* NbPtGa (space group F-43m, no. 216): r²SCAN nearest neighbours (Nb–Pt) 2.61 Å, nearest neighbours (Pt–Ga) 2.61 Å
* La2LuRhO6 (space group P21/c, no. 14): r2SCAN shifted to the HSE06 gap refractive index at 589 nm (nearly perpendicular to the ab plane) 2.22, refractive index at 589 nm (at 3° from a) 2.24, refractive index at 589 nm (along b) 2.25
* LaYPd2 (space group P21/m): r²SCAN plasma frequency 3.84 eV, rms Fermi velocity 4.40 ×10⁵ m/s, resistivity times mean free path 15.8 ×10⁻¹⁶ Ω m², lowest plasma frequency 2.95 eV, highest plasma frequency 4.64 eV, resistivity times mean free path along best axis 11.1 ×10⁻¹⁶ Ω m²
* V3Sb(PO4)6 (space group P1, no. 1): HSE06 computed band gap 1.83 eV
* LaY2In (space group P4/mmm, no. 123): r²SCAN reflectance (450 nm) 57 %, reflectance (550 nm) 55 %, reflectance (633 nm) 53 %, reflectance (650 nm) 54 %
* ordered Hf2Ge0.5Si0.5 (space group I422, no. 97): r²SCAN reflectance (450 nm) 44 %, reflectance (550 nm) 46 %, reflectance (633 nm) 47 %, reflectance (650 nm) 48 %
* Ba3SrPt3 (space group R-3, no. 148): r²SCAN energy of formation -0.78 eV/atom
* Sr2Au2In (space group P4/mbm, no. 127): r²SCAN width of hyperbolic range 0.00 eV, mean interband ε2 from 800 to 2500 nm 24
* LiTl2PS4 (space group Fddd, no. 70): r2SCAN+rVV10 energy above hull 57 meV/atom, cohesive energy 3.42 eV/atom, density 4.79 g/cm³, formation energy with spin-orbit coupling -0.603 eV/atom
* BaGe2F6 (space group C2/c, no. 15): r²SCAN hole mass (at 9° from the normal to the bc plane) 2.0 m_e, hole mass (along b) 4.0 m_e, hole mass (at 9° from c) 9.5 m_e
* TlWAsO6 (space group Ima2): r²SCAN electron density of states mass 1.3 m_e, effective density of conduction states at 300 K 3.8e+19 per cm³, distance to the next conduction band 0.87 eV, hole mass 3.4 m_e, hole density of states mass 7.2 m_e, effective density of valence states at 300 K 4.9e+20 per cm³
* Ba2LaRh (space group R3m, no. 160): r²SCAN unscreened plasma energy of free electrons 1.85 eV, least unscreened plasma energy over polarisations 1.77 eV, lowest plasmon 8.60 eV, sunlight absorbed by an opaque piece 50 %, daylight through a 10 nm film 38 %, width of hyperbolic range 0.00 eV
* NbRuPt2 (space group P4/mmm, no. 123): r²SCAN colour CIELAB (L*) 84, colour CIELAB (a*) 0.00, colour CIELAB (b*) 1, colour CIELAB (C*) 1
* Cs2PoBr2Cl4 (space group I4/mmm, no. 139): r2SCAN+rVV10 volume 33.5 Å³/atom
* CaCoP (space group P4/nmm, no. 129): r2SCAN+rVV10 states at the Fermi level 0.47 per eV per atom
* Gd3CdAlS7 (space group P63): r2SCAN shifted to the HSE06 gap onset of direct absorption at 1 per μm 3.39 eV, computed onset above band gap 0.08 eV, onset of direct absorption at 10 per μm 3.55 eV, direct absorption at 589 nm 0.00 per μm, efficiency of an ideal solar cell 0.5 μm thick by direct absorption 1.8 %
* C7H9BrClNO4 (space group P-1, no. 2): HSE06 computed least direct gap 5.21 eV, computed band gap with spin-orbit coupling 4.95 eV
* Y2Ru5GeSi2 (space group P4/mbm): r²SCAN field gradient Vzz (Si) -0.60 ×10²¹ V/m², field gradient's asymmetry (Si) 0.28
* NaIrH2Cl8 (space group C2/m): r2SCAN+rVV10 distance to the next valence band of its spin 0.25 eV
* Ag4SeF2 (space group Fdd2, no. 43): r²SCAN colour CIELAB (L*) 54, colour CIELAB (a*) 7, colour CIELAB (b*) 4, colour CIELAB (C*) 8
* Mn2AlC (space group P63/mmc, no. 194): r²SCAN quadrupole coupling size (Al) 9.19 MHz, highest NQR line (Al) 2.76 MHz, field gradient Vzz (C) 0.46 ×10²¹ V/m², field gradient's asymmetry (C) 0.00
* C12H14Cl2O5S (space group P-1, no. 2): r2SCAN+rVV10 nearest neighbours (H–O) 0.98 Å, nearest neighbours (C–H) 1.08 Å, nearest neighbours (C–O) 1.23 Å, nearest neighbours (C–C) 1.39 Å, nearest neighbours (O–S) 1.53 Å, nearest neighbours (C–Cl) 1.79 Å
* Th7Rh3 (space group P63mc): r²SCAN mean Bader charge (Th) 0.83 e, mean Bader charge (Rh) -1.93 e
* Fr2TiS3 (space group Cmcm, no. 63): r2SCAN+rVV10 shifted to the HSE06 gap computed onset above band gap 0.00 eV, onset of direct absorption at 10 per μm 2.35 eV, direct absorption at 589 nm 0.00 per μm, efficiency of an ideal solar cell 0.5 μm thick by direct absorption 16.6 %
* La2FeAgC (space group P4/mmm, no. 123): r²SCAN energy of formation -0.20 eV/atom
* CuAgZn (space group P4/nmm, no. 129): r²SCAN reflectance (450 nm) 52 %, reflectance (550 nm) 91 %, reflectance (633 nm) 94 %, reflectance (650 nm) 94 %
* Mn3GaN (space group Pm-3m, no. 221): r²SCAN electrons per atom (filled shells, Mn 3d) 5.5, band centre from the Fermi level (filled shells, Mn 3d) -3.15 eV, electrons per atom (filled shells, Ga 4s) 1.4, band centre from the Fermi level (filled shells, Ga 4s) -7.05 eV, electrons per atom (filled shells, Ga 4p) 2.8, band centre from the Fermi level (filled shells, Ga 4p) -3.20 eV
* ordered Hf0.5Zr0.5N (space group P4/mmm, no. 123): r²SCAN elastic constant (C11) 478 GPa, elastic constant (C12) 221 GPa, elastic constant (C13) 119 GPa, elastic constant (C33) 585 GPa, elastic constant (C44) 129 GPa, elastic constant (C66) 232 GPa
* La3ZnN (space group R-3c, no. 167): r2SCAN+rVV10 reflectance (450 nm) 53 %, reflectance (550 nm) 55 %, reflectance (633 nm) 55 %, reflectance (650 nm) 54 %
* ordered Rb0.5K0.5NpCl4 (space group P-1, no. 2): r2SCAN+U site moments (Np) 3.68 μB
* CrB-type TiB: r²SCAN resistivity times mean free path along worst axis 19.2 ×10⁻¹⁶ Ω m²
* CsPaSe3 (space group Pm-3m, no. 221): r2SCAN+rVV10 distance to the next valence band 0.00 eV